compound  system  method  remark  log10 of the rate constant of crossing the barrier in s⁻¹ (from the adsorbed state, 800 °C)  log10 of the rate constant of crossing the barrier in s⁻¹ (from the adsorbed state, 1000 °C)
H-terminated Si(001)-(2×1) under +1.5% biaxial strain  reaction SiCl2(g) + H* → SiHCl2* (insertion in a surface bond) at a surface Si atom, 2.44 nm² surface cell  transition-state theory on r²SCAN+rVV10  not checked against measurements  9.7  10.1